Calculated properties

Q: What does PET-OMat-S (machine-learned potential) give for Ge1 Ir1 Ni3 Si3 in Pm, No. 6?
A: The V/N is 13.2 Å³/atom.

Q: What does PET-MAD-S 1.6 (machine-learned potential) give for Ag1 Au2 Pt1 in F$\bar{4}$3m, No. 216?
A: The elastic constant C$_{11}$ is 109.6 GPa, the elastic constant C$_{12}$ is 143.2 GPa and the elastic constant C$_{44}$ is 64.02 GPa.